[rev-vdW-DF2] TaTiSi2 (space group Amm2): ΔEf = -0.6 eV per atom
[r2SCAN+D3(BJ)-ATM+SOC] TiMo₂Pt (space group P4₂/mmc, #131) (remark: doubtful: it includes the strain energy of another functional's geometry): ΔEf = -0.3 eV per atom
[AM05] SrCa₂PbTe₃Se (space group Pm, #6): ΔEf = -1.4 eV per atom
[revTPSS] W₃Cr (space group Fm-3m, #225): ΔEf = 0.1 eV per atom